We ran DFT (PBEsol) on Ti4GaC2As in P-6m2 and found that its formation enthalpy is -0.90 eV/atom. When FrLiPo in P4/nmm is calculated with DFT (PBEsol), the formation enthalpy is -0.89 eV/atom. We ran DFT (r2SCAN) on ZrTa2AlC4 in P1 and found that its formation enthalpy is -0.57 eV/atom. We ran r2SCAN+rVV10 on NaBa2RuO6 in Fm-3m (remark: doubtful: it includes the strain energy of another functional's geometry) and found that its formation enthalpy is -2.10 eV/atom. We ran DFT (r2SCAN) on Rh3Co2Ru2Ti in Pmm2 (remark: doubtful: it includes the strain energy of another functional's geometry) and found that its formation enthalpy is -0.11 eV/atom. When Ta4Nb4Cr12CoNi3 in C2/m is calculated with DFT (PBEsol), the formation enthalpy is -0.10 eV/atom. We ran SCAN+rVV10 on Sc6Ga2O in Fm-3m and found that its formation enthalpy is -1.08 eV/atom. We ran PET-OMat-S (machine-learned potential) on WHf2S6 in P-31m and found that its formation enthalpy is -1.00 eV/atom.